## YAG (Al$_{5}$Y$_{3}$O$_{12}$) (Ia-3d), interstitial palladium
r²SCAN results
distance from the Pd atom to its nearest neighbour, O (charge +4): 1.96 Å
distance from the Pd atom to its nearest neighbour, O (charge +3): 1.89 Å
distance from the Pd atom to its nearest neighbour, O (charge +2): 1.92 Å
distance from the Pd atom to its nearest neighbour, O (charge +1): 1.96 Å
distance from the Pd atom to its nearest neighbour, O (charge 0): 1.98 Å

## Aurivillius-phase Ta$_{2}$Bi$_{2}$SrO$_{9}$ (Cmc2$_{1}$), interstitial palladium
HSE06 results
distance from the Pd atom to its nearest neighbour, O (charge +4): 1.99 Å
distance from the Pd atom to its nearest neighbour, O (charge +3): 2.00 Å
distance from the Pd atom to its nearest neighbour, O (charge +2): 1.99 Å
distance from the Pd atom to its nearest neighbour, O (charge +1): 2.15 Å
distance from the Pd atom to its nearest neighbour, O (charge 0): 2.16 Å

## rhombohedral TiBaO$_{3}$ (R3m), interstitial palladium
r²SCAN results
distance from the Pd atom to its nearest neighbour, O (charge +4): 1.95 Å
distance from the Pd atom to its nearest neighbour, O (charge +3): 1.94 Å
distance from the Pd atom to its nearest neighbour, O (charge +2): 2.01 Å
distance from the Pd atom to its nearest neighbour, O (charge +1): 2.13 Å
distance from the Pd atom to its nearest neighbour, O (charge 0): 1.98 Å

## rutile GeO$_{2}$ (P4$_{2}$/mnm), interstitial palladium
r²SCAN results
distance from the Pd atom to its nearest neighbour, O (charge +4): 1.90 Å
distance from the Pd atom to its nearest neighbour, O (charge +3): 1.90 Å
distance from the Pd atom to its nearest neighbour, O (charge +2): 1.91 Å
distance from the Pd atom to its nearest neighbour, O (charge +1): 1.96 Å
distance from the Pd atom to its nearest neighbour, O (charge 0): 2.01 Å

## cubic Dy$_{2}$O$_{3}$ (Ia-3), palladium dopant on a dysprosium site, Wyckoff 8a site, 6-fold coordinated by O, mean neighbour distance 2.28 Å
DD-RSH-CAM results
distance from the Pd atom to its nearest neighbour, O (charge +3): 1.96 Å
displacement of the Pd atom from the lattice site (charge +3): 0.09 Å
distance from the Pd atom to its nearest neighbour, O (charge +1): 2.03 Å
displacement of the Pd atom from the lattice site (charge +1): 0.00 Å
distance from the Pd atom to its nearest neighbour, O (charge 0): 2.07 Å
displacement of the Pd atom from the lattice site (charge 0): 0.00 Å

## rhombohedral TiZrPb$_{2}$O$_{6}$ (R3m), palladium dopant on a titanium site
HSE06 results
distance from the Pd atom to its nearest neighbour, O (charge -4): 2.01 Å
displacement of the Pd atom from the lattice site (charge -4): 1.16 Å

## Zn2SnO4 (P4122), interstitial Pd
r²SCAN results
remark: this charge state isn't settled
distance from the Pd atom to its nearest neighbour, O (charge +2): 2.13 Å

## rhombohedral YOF (R-3m), palladium dopant on an yttrium site
r²SCAN results
distance from the Pd atom to its nearest neighbour, O (charge +1): 1.95 Å
displacement of the Pd atom from the lattice site (charge +1): 0.23 Å
distance from the Pd atom to its nearest neighbour, O (charge 0): 1.92 Å
displacement of the Pd atom from the lattice site (charge 0): 0.84 Å
distance from the Pd atom to its nearest neighbour, O (charge -1): 1.98 Å
displacement of the Pd atom from the lattice site (charge -1): 1.06 Å

## B-Ta$_{2}$O$_{5}$, palladium dopant on a tantalum site
HSE06 results
distance from the Pd atom to its nearest neighbour, O (charge 0): 1.92 Å
displacement of the Pd atom from the lattice site (charge 0): 0.19 Å
distance from the Pd atom to its nearest neighbour, O (charge -1): 1.93 Å
displacement of the Pd atom from the lattice site (charge -1): 0.18 Å
distance from the Pd atom to its nearest neighbour, O (charge -2): 1.94 Å
displacement of the Pd atom from the lattice site (charge -2): 0.16 Å

## tetragonal ZrSiO$_{4}$ (I4$_{1}$/amd), palladium dopant on a zirconium site
HSE06 results
remark: this charge state isn't settled
distance from the Pd atom to its nearest neighbour, O (charge +2): 1.90 Å
displacement of the Pd atom from the lattice site (charge +2): 0.46 Å
distance from the Pd atom to its nearest neighbour, O (charge 0): 1.93 Å
displacement of the Pd atom from the lattice site (charge 0): 0.47 Å
distance from the Pd atom to its nearest neighbour, O (charge -1): 2.01 Å
displacement of the Pd atom from the lattice site (charge -1): 0.39 Å